DFT results

With HSE, we obtain for KH2PO4 (space group Fdd2) a calculated smallest direct gap of 7.56 eV. Measurements on KH2PO4 (I-42d) find a band gap of 7.0 eV (298 K).
With HSE, we obtain for CsCdP (space group P4/nmm, #129) a calculated smallest direct gap of 1.14 eV.
With HSE, we obtain for Ruddlesden-Popper barium orthoplumbate (space group I4/mmm, #139) a calculated smallest direct gap of 3.15 eV.
With HSE, we obtain for SnWO4 (tin(II) tungstate) (space group Pnna, #52) a calculated smallest direct gap of 2.14 eV. In experiments on SnWO4 (β, cubic, P213), the band gap is 2.6 eV.
Calculations on wurtzite-stannite copper zinc silicon selenide with HSE yield a calculated smallest direct gap of 1.68 eV. When it is measured, the smallest direct gap is 2.35 eV (wurtz-stannite, 300 K).
With HSE, we obtain for double perovskite Sr2SmTaO6 (remark: 4f levels left out) a calculated smallest direct gap of 5.48 eV.
Calculations on SrCu2GeSe4 (space group Ama2, #40) with HSE yield a calculated smallest direct gap of 1.86 eV.
With HSE, we obtain for orthorhombic silicon(IV) selenide (space group Ibam, #72) a calculated smallest direct gap of 2.86 eV.
With HSE, we obtain for TaI2ClF6 (space group C2/c, #15) a calculated smallest direct gap of 2.10 eV.
With HSE, we obtain for Ge2TeO6 (space group P-31m) a calculated smallest direct gap of 3.18 eV, a density of 6.27 g cm⁻³ and an energy above the convex hull of competing phases of 132 meV atom⁻¹.
Calculations on NaHf2N3 (space group I4/mmm) with HSE yield a calculated smallest direct gap of 2.78 eV and a density of 7.83 g cm⁻³.
Calculations on NbO2Br (niobium dioxide bromide) (space group Ama2, #40) with HSE yield a calculated smallest direct gap of 2.76 eV.
With r²SCAN, we obtain for Sr3Ga2N4 (space group Pnna, #52) a calculated smallest direct gap of 2.15 eV.
With HSE, we obtain for FeAs2P2 (space group C2221) a calculated smallest direct gap of 1.71 eV.
Calculations on KTaTe2 (space group P63/mmc) with HSE06+D3 yield a calculated smallest direct gap of 1.29 eV and a density of 7.65 g cm⁻³.
Calculations on delafossite-type CuNbN2 with HSE yield a calculated smallest direct gap of 1.46 eV.
With HSE, we obtain for MgZrNi2Bi2 (space group I-42d, #122) a calculated smallest direct gap of 0.34 eV.
With HSE, we obtain for LiAuO2 (space group C2/m, #12) a calculated smallest direct gap of 3.40 eV and a calculated energy gap including spin-orbit interaction of 2.98 eV.
Calculations on Na2HfF6 (sodium hexafluorohafnate(IV)) (space group P-31m, #162) with GGA-PBEsol yield a calculated smallest direct gap of 7.33 eV.
Calculations on NaSr2BiS4 (space group Cmmm) with r²SCAN yield a calculated smallest direct gap of 2.68 eV.
With HSE, we obtain for GaSnO(BO3) (space group Pmn21, #31) a calculated smallest direct gap of 3.99 eV.
With HSE, we obtain for TlTaF6 (space group R-3) a calculated smallest direct gap of 6.31 eV.
With r2SCANh, we obtain for GeSiSbP3 (space group Pnma) a calculated smallest direct gap of 2.16 eV and a density of 3.65 g cm⁻³.
With HSE, we obtain for LaSbS3 (space group Pna21, #33) a calculated smallest direct gap of 2.05 eV.